1T-MoTe₂ in #164, at 1 GPa
functional: PET-MAD-S 1.6 (machine-learned potential)
remark: doubtful: it includes the strain energy of another functional's geometry
enthalpy relative to the trigonal prismatic (2H) structure: 181.9 meV/atom

ordered AlP₀.₅Sb₀.₅ in #160, +2.4% shear strain between [1-100] and [11-20]
functional: DFT-PBEsol
hole mass (harmonic mean over directions): 0.224 m_e
energy relative to the unstrained cell: 1.879 meV/atom
shear stress: 0.928 GPa

ordered Mg₀.₇₅Zn₀.₂₅Se in #12
functional: MACE-MPA-0 (machine-learned potential)
remark: without LO-TO splitting
highest zone-center phonon: 283 cm-1

ordered Sn₀.₁₂₅Ge₀.₆₂₅Si₀.₂₅ in #156, P3m1 order with 30% unlike pairs
functional: DFT-r2SCAN
calculated band gap: 0.00 eV